Simulation summary

Task: estimate the r²SCAN result for N on O's site next to N on O's site in monoclinic ZrO2 [P21/c] (charge +2, at a 3-fold site of O, C1 symmetry, atom: one of the defect's two N, with 1 N and 3 Zr as neighbours) (remark: the ground state's spin is unsure).
Answer: largest wavenumber from the one-atom partial Hessian (rest of the lattice frozen) 1050 cm^-1, single-atom vibrational frequency along the axis of intermediate stiffness with all other atoms frozen 472 cm^-1 and Einstein wavenumber along the softest principal axis (all other atoms fixed) 404 cm^-1

Q: What does r²SCAN give for P on Ge's site next to interstitial O in zinc-blende SiGe [F-43m] (an ordered alloy, charge +1, Cs symmetry, atom: the defect's P, with 4 Si and 1 O as neighbours)?
A: The largest wavenumber from the one-atom partial Hessian (rest of the lattice frozen) is 371 cm^-1, the single-atom vibrational frequency along the axis of intermediate stiffness with all other atoms frozen is 328 cm^-1 and the Einstein wavenumber along the softest principal axis (all other atoms fixed) is 312 cm^-1.

Task: estimate the r²SCAN result for C incorporated on the Al sublattice next to Y incorporated on the Al sublattice in alpha-Al2O3 [R-3c] (charge -1, C1 symmetry, atom: the defect's C, with 3 O and 1 Al as neighbours) (remark: the structure may be metastable in r2SCAN).
Answer: largest wavenumber from the one-atom partial Hessian (rest of the lattice frozen) 903 cm^-1, single-atom vibrational frequency along the axis of intermediate stiffness with all other atoms frozen 772 cm^-1 and Einstein wavenumber along the softest principal axis (all other atoms fixed) 706 cm^-1

Task: estimate the PBEsol at r2SCAN's lattice result for Be incorporated on the Al sublattice next to Ti incorporated on the Al sublattice in w-AlN (charge +1, Cs symmetry, atom: the defect's Be, with 3 N as neighbours).
Answer: largest wavenumber from the one-atom partial Hessian (rest of the lattice frozen) 645 cm^-1

Task: estimate the r²SCAN result for Si on Hf's site next to Si on Hf's site in HfZrO4 [Pc] (polar orthorhombic phase, Hf and Zr in alternate (001) planes, charge 0, C1 symmetry, atom: the defect's Si with the shorter distance to its nearest O, with 5 O as neighbours).
Answer: largest wavenumber from the one-atom partial Hessian (rest of the lattice frozen) 565 cm^-1, single-atom vibrational frequency along the axis of intermediate stiffness with all other atoms frozen 520 cm^-1 and Einstein wavenumber along the softest principal axis (all other atoms fixed) 385 cm^-1

Task: estimate the r²SCAN result for Hf incorporated on the Ge sublattice next to P incorporated on the Ge sublattice in alpha-quartz GeO2 [P3121] (charge +1, C1 symmetry, atom: the defect's P, with 4 O as neighbours).
Answer: largest wavenumber from the one-atom partial Hessian (rest of the lattice frozen) 780 cm^-1, single-atom vibrational frequency along the axis of intermediate stiffness with all other atoms frozen 725 cm^-1 and Einstein wavenumber along the softest principal axis (all other atoms fixed) 719 cm^-1

Task: estimate the PBEsol at r2SCAN's lattice result for Si incorporated on the Hf sublattice in o-HfO2 [Pca21] (charge 0, C1 symmetry, atom: the defect's Si, with 6 O as neighbours).
Answer: Einstein frequency along the stiffest axis (all other atoms fixed, 96-site supercell, single k-point) 478 cm^-1

Task: estimate the r²SCAN result for substitutional As next to a H interstitial in diamond-cubic Ge (at the measured lattice, charge 0, C3v symmetry, atom: the defect's H, with 1 Ge as neighbours) (remark: the cell may be too small).
Answer: largest wavenumber from the one-atom partial Hessian (rest of the lattice frozen) 1761 cm^-1, single-atom vibrational frequency along the axis of intermediate stiffness with all other atoms frozen 761 cm^-1 and Einstein wavenumber along the softest principal axis (all other atoms fixed) 759 cm^-1

Task: estimate the GGA-PBEsol result for O incorporated on the N sublattice next to O incorporated on the N sublattice in h-BN [P63/mmc] (at the measured lattice, charge 0, C1 symmetry, atom: the defect's O with the longer distance to its nearest B, with 2 B as neighbours).
Answer: largest wavenumber from the one-atom partial Hessian (rest of the lattice frozen) 940 cm^-1

Task: estimate the r²SCAN result for Mg incorporated on the Ga sublattice next to a H interstitial in zincblende GaP (charge 0, Cs symmetry, atom: the defect's H, with 1 P and 1 Mg as neighbours) (remark: the cell may be too small).
Answer: largest wavenumber from the one-atom partial Hessian (rest of the lattice frozen) 2496 cm^-1, single-atom vibrational frequency along the axis of intermediate stiffness with all other atoms frozen 556 cm^-1 and Einstein wavenumber along the softest principal axis (all other atoms fixed) 374 cm^-1

Q: What does r²SCAN give for F on O's site next to Si on La's site in hexagonal La2O3 [P-3m1] (charge +2, at a 6-fold site of O, Cs symmetry, atom: the defect's F, with 5 La and 5 O as neighbours)?
A: The largest wavenumber from the one-atom partial Hessian (rest of the lattice frozen) is 270 cm^-1, the single-atom vibrational frequency along the axis of intermediate stiffness with all other atoms frozen is 201 cm^-1 and the Einstein wavenumber along the softest principal axis (all other atoms fixed) is 196 cm^-1.

Q: What does r²SCAN give for N incorporated on the O sublattice next to a La vacancy defect in rhombohedral perovskite LaAlO3 (charge +1, C1 symmetry, atom: the defect's N, with 2 O and 1 La as neighbours)?
A: The largest wavenumber from the one-atom partial Hessian (rest of the lattice frozen) is 846 cm^-1, the single-atom vibrational frequency along the axis of intermediate stiffness with all other atoms frozen is 670 cm^-1 and the Einstein wavenumber along the softest principal axis (all other atoms fixed) is 268 cm^-1.